Compound; Space group; System; Method; Average in-plane stress (tensile positive) [GPa]
Hg2Sb2Te5; P-3m1; -1% biaxial strain in the (0001) plane; PBE+D3(BJ); -0.537